compound, symmetry, case, method, remark, result
cubic RuSi, "Pm-3m, cubic", "free-standing 0.87 nm diameter [111] nanowire, 24 atoms per repeat, as Ru12Si12, 300 K, current along the wire, by projection on atomic spheres", r2SCAN, -, "ballistic conductance projected onto the under-coordinated atoms, normalised to the total 90.0 %"
β-Si3N4(0001) with 6.0 NH2/nm² and 6.0 NH/nm², -, "band of the N-H stretch of weakly hydrogen-bonded NH2 bonded to Si (one mode per cell) at the reacting site before the step N-HfCl2(NH2)* + NH3 → N-HfCl(NH2)2* + HCl (earlier: HfCl4 binds at N-H and loses Cl as HCl, then NH3 replaces the grafted group's Cl with NH2, releasing HCl), 1.5 nm² cell", PBEsol, "not checked against measurements; rough, from few k-points", "integrated IR absorption intensity per cell, summed over both in-plane polarisations 880 km/mol"
atomic F on the Al-terminated RuAl(100) surface, -, "the most weakly bound atom of an adsorbed layer of 9.8 F atoms/nm² (7 per cell), with the others left on the surface, most stable site", rev-vdW-DF2, -, largest F-induced displacement of a host atom (all F atoms in the cell combined) 0.80 Å; host-lattice strain energy per cell due to all F atoms 2.35 eV
3C-SiC (F-43m) with Se on 3.12% of the C sites (1.5×10²¹ cm⁻³), -, "periodic array of neutral dopants, at the undoped r2SCAN lattice, no spin-orbit coupling", LAK on r²SCAN geometries, the same calculation in HSE06 missed its lab check, "calculated electron-induced band gap change in the pristine host (jellium model, equal carrier density) -0.103 eV; optical effective mass of the undoped host with the same number of electrons added in a jellium background 0.414 mₑ; unscreened Drude plasma energy with the dopants replaced by jellium at the same free-electron density 3.17 eV"
baddeleyite-type HfO2, -, "Ca_Hf-N_O complex, charge +2, spin 1/2, on the O site with 3 Hf at a mean 2.08 Å, about C1 symmetry, nucleus: Ca with 6 O at 2.11 to 2.32 Å and 1 N at 2.49 Å, part of the defect, 2.49 Å from the atom with the most spin", PBEsol on HSE06 geometries, the isotropic part lacks core polarization, isotropic hyperfine coupling constant a_iso of ⁴³Ca -2.36 MHz; anisotropic ⁴³Ca hyperfine constant b (A∥ = a + 2b) -0.41 MHz
gaseous Se(OiPr)2⁻, -, "doublet, anion of: diisopropoxoselenium", ωB97X-D3(BJ), -, ZPE correction 5.290 eV
rutile GeO2, -, "Cr_Ge defect, charge 0, spin 1, about D2h symmetry, nucleus: Cr with 6 O at 1.89 to 1.90 Å, part of the defect and with the most spin", r²SCAN on HSE06 geometries, -, net unpaired spin inside the atomic Voronoi polyhedron 1.973 electrons
bare rutile TiO2(110), -, "ordered monolayer of the thiol C7H8S (R-SH → RS* + H*, R = benzyl, H* on a surface anion)", r²SCAN+rVV10 on rev-vdW-DF2 geometries, "not checked against measurements; sensitive to the slab's thickness; a small difference, which magnifies errors; at one density or more, protons moved, so the layer isn't quite the equation's product", grafting energy per additional molecule between grafting densities of 2.61 and 3.49 nm⁻² (negative = favourable) -1.7 eV
4H-SiC, "P6_3mc, hexagonal", "Cl_C-Vac_Si complex, in its lowest form at each charge", DD-r²SCAN, not checked against measurements, "defect relaxation volume for q = 0 7.8 Å3; slope of the defect formation energy versus biaxial strain in the (001) plane (tensile positive) for charge state 0 -172 meV/%; minimum ∂E_form/∂ε over orientations, uniaxial tension along [100] with lateral relaxation, charge state 0 -90 meV/%; maximum ∂E_form/∂ε over orientations, uniaxial tension along [100] with lateral relaxation, charge state 0 -51 meV/%"
amorphous phase of In-Ga-Zn-O with 1:3:6 cation stoichiometry, -, "Ga atom (bonded to 4 O; 3.42 Å from the defect) at an O vacancy (charge +2; the missing O was bonded to 1 In, 1 Ga and 2 Zn; nearest metals Ga at 2.2 Å, Zn at 2.2 Å, Zn at 2.3 Å, In at 2.5 Å and Zn at 2.9 Å)", r2SCAN, "not checked against measurements; a learned potential made the glass; without the cell's charged background, about 0.2 eV higher per unit of positive charge; with the core hole its sign may differ", initial-state Ga 1s core-level binding energy shift relative to the Ga average in the defect-free film 0.29 eV; initial-state gallium 1s core-electron binding energy minus that of the same atom without the defect 0.19 eV
"germanium (100) surface, initially bare with p(2×2) buckled dimers, with 12.5 × 10¹⁴ N atoms/cm² adsorbed", -, 1.28 nm² cell, HSE06//r²SCAN+rVV10, "a rebuilt layer, which a real surface needn't reach; r2SCAN+rVV10 missed its lab check on level shifts", "vacuum-level shift ΔE_vac from the unmodified surface, with the slab-interior potential as reference 0.08 eV"
ordered Hf0.5Zr0.5O2, "Pc, monoclinic", "C_O-Ga_Hf complex, polar orthorhombic phase, Hf and Zr in alternate (001) planes, charge 0, spin 1/2, on the O site with 2 Hf and 1 Zr at a mean 2.11 Å, about C1 symmetry, nucleus: Hf with 7 O at 2.09 to 2.29 Å, 3.06 Å from the atom with the most spin", PBEsol on HSE06 geometries, this charge is never the stable one; the isotropic part lacks core polarization, A_iso(¹⁷⁷Hf) 26.5 MHz; dipolar ¹⁷⁷Hf hyperfine coupling constant T (A∥ = a_iso + 2T) 1.42 MHz
amorphous indium gallium oxide with an atomic In:Ga ratio of 2:1, -, "O atom (bonded to 1 In and 2 Ga; 3.94 Å from the defect) at interstitial H (charge -1; as a hydroxyl; nearest metals Ga at 2.6 Å, In at 2.7 Å, In at 2.7 Å, In at 2.8 Å and Ga at 3.0 Å)", r2SCAN, "not checked against measurements; a learned potential made the glass; it may ionize in a larger cell; metals trap two of the electrons, and in HSE06 such forms are almost never as stable as charge +1; without the cell's charged background, about 0.2 eV higher per unit of positive charge; with the core hole its sign may differ", initial-state O 1s core-level binding energy shift relative to the O average in the defect-free film -0.18 eV; initial-state oxygen 1s core-electron binding energy minus that of the same atom without the defect -0.05 eV
added Al atom in a-As2Se3, -, mean over cells' lowest sites, HSE06 on r²SCAN geometries, "not checked against measurements; a learned potential made the glass; the guest binds to a flaw of the glass in some cells; a charge between them is left out, as it didn't stay on the guest", ε(3+/+) − E_v 0.30 eV
hexagonal Ti3SiC2, "P6_3/mmc, hexagonal", Na_i migration, r2SCAN, not checked against measurements, "E_m in the (001) plane 0.24 eV; E_m (3D), upper bound 6.26 eV; solution energy at the highest saddle point, relative to bulk Na 3.93 eV"
"Al/V co-substituted HfO2 (monoclinic, P21/c) with cation fractions of 9.38% and 9.38%, respectively", -, "stress-free, one quasi-random Hf26Al3V3O64 cell", r²SCAN+rVV10, not checked against measurements, average high-frequency dielectric constant ε_∞ 4.78